Computed values

When Cl4LiY (No. 12) (+1% uniaxial deformation along [010]) is calculated with HSE06+D3, the maximum first-shell Li–neighbour separation r_max is 2.665 angstrom and the average Poisson strain is -0.236 %.

We ran r²SCAN+rVV10 on HgPbS4Zn2 (No. 160) and found that its formation enthalpy is -0.63 eV atom⁻¹.

When CoCuNiSn2 (No. 156) is calculated with r²SCAN, the electronic density of states near the Fermi level (within about 0.2 eV) is 0.550 states/eV per atom.

We ran PET-OMat-S (machine-learned potential) on TaNi5 (Cmmm) (-0.75% biaxial strain in the (001) plane) and found that its lowest Γ-point phonon frequency excluding acoustic modes (imaginary reported as negative) is 146.2 1/cm.

When K3RbSeTe (No. 160) is calculated with WC, the calculated energy gap is 1.98 eV.

When AgH6LiNaRh (No. 216) is calculated with PET-OMAD-S (machine-learned potential), the isotropic shear modulus μ (Hill approximation) is 31.55 GPa, the Young's modulus E in the Hill approximation is 80.98 GPa, the maximum phonon frequency at Γ (simulation cell) is 2114 1/cm, the VRH Poisson's ratio is 0.283, the longitudinal wave velocity of the polycrystalline aggregate is 4.688 km/s and the transverse sound velocity vt of the polycrystalline aggregate is 2.577 km/s.

When AgAu (No. 129) is calculated with PBEsol, the ρλ figure of merit for c-axis transport is 9.871 10⁻¹⁶ Ω m².

We ran LDA on PdZr8 (No. 139) (remark: doubtful: it includes the strain energy of another functional's geometry) and found that its formation enthalpy is -0.09 eV atom⁻¹.

We ran mBJ on AlBN2 (P-4m2) (at 5 GPa) and found that its calculated energy gap is 4.55 eV.

When Hf2SSe5Zr (No. 156) is calculated with HSE06+D3(BJ), the calculated energy gap is 0.80 eV.

We ran BEEF-vdW on CoNbSi (No. 216) (+4.5% uniaxial deformation along [111]) and found that its mean atomic volume is 15.2 Å3/atom.

When CaMgSe2 (No. 123) is calculated with LDA (remark: doubtful: it includes the strain energy of another functional's geometry), the ΔE_mix vs. Fm-3m MgSe and Fm-3m CaSe is 54.70 meV atom⁻¹.

We ran PET-OMat-S (machine-learned potential) on Br4InKRb2 (No. 10) and found that its mean atomic volume is 40.5 Å3/atom.

We ran r²SCAN on C4MoNb2W (No. 8) and found that its mean atomic volume is 11.0 Å3/atom.

We ran r²SCAN+D3(BJ) on F5Se2Si (No. 12) (under +2.25% shear between [100] and [010]) (remark: without LO-TO splitting) and found that its ω_max(Γ) is 829 1/cm.

We ran SCAN+rVV10 on HfV2S2Se4 (P3m1) and found that its magnetic moment is 0.23 μ_B/atom.

We ran HSE06+D3(BJ) on MoO5V (No. 85) and found that its formation enthalpy is -2.15 eV atom⁻¹.

When In2LaO6Sc (No. 148) is calculated with r²SCAN+rVV10, the CBM effective mass is 0.41 m₀.

When Rh2PtIn (I4/mmm) is calculated with PBEsol, the lowest Γ-point phonon frequency excluding acoustic modes (imaginary reported as negative) is 121.7 1/cm, the ρph(300 K) in the ab plane is 44.56 uOhm cm, the 300 K lattice-scattering resistivity along c is 57.47 uOhm cm, the λep is 0.639 and the electronic MFP λe (T = 300 K) is 2.839 nm.

We ran LDA on L10 IrMn (No. 123) (+2.25% strain along [001], no Poisson relaxation) and found that its electronic density of states near the Fermi level (within about 0.4 eV) is 1.137 states/eV per atom and its maximum local spin moment is 2.312 μ_B.

When TiCoNiGa (I-4m2) (at 4 GPa) is calculated with LDA, the electronic density of states near the Fermi level (within about 0.2 eV) is 0.677 states/eV per atom and the Fermi velocity averaged over the Fermi surface is 1.773 10⁵ m/s.

We ran PET-OMAD-S (machine-learned potential) on MgPb3S5Sn (No. 160) (-1.2% uniaxial deformation along [0001]) and found that its energy relative to the unstrained structure is 0.585 meV atom⁻¹ and its uniaxial stress (tension positive) is -0.638 GPa.

We ran HSE06 on FMgNSr (No. 160) and found that its calculated lowest direct band-gap energy E_dir is 2.400 eV.

We ran MACE-MPA-0 (machine-learned potential) on Rb4HI2Cl (Cmmm) and found that its B0 is 11 GPa.

When LiNSeSr2 (No. 123) is calculated with PBEsol, the formation enthalpy is -1.16 eV atom⁻¹.

When BiNb2O8Sb (No. 2) is calculated with HSE06, the calculated energy gap is 3.63 eV.

When In4Sc3Ti (No. 139) is calculated with HSE06, the calculated energy gap is 0.00 eV.

When Ge2LaRu2 (No. 139) is calculated with PBEsol, the room-temperature resistivity is 17.5 uOhm cm.

When AuInTi (No. 216) is calculated with r²SCAN, the orientationally averaged effective hole mass (harmonic average) is 0.932 m₀.

We ran HSE06 on TiAlC2 (P4/mmm) and found that its electronic density of states near the Fermi level (within about 0.2 eV) is 0.447 states/eV per atom and its Fermi velocity averaged over the Fermi surface is 4.772 10⁵ m/s.

We ran HSE06 on BaCa5Ga2O2 (No. 139) (remark: doubtful: the cell and its end members may not have kept one structure) and found that its ΔE_mix vs. Pm-3m Ca3GaO and Pm-3m Ba3GaO is 27.38 meV atom⁻¹.

When HfZrS3Te (P3m1) (+1.5% biaxial strain in the (0001) plane) is calculated with LDA, the electronic density of states near the Fermi level (within about 0.2 eV) is 0.237 states/eV per atom.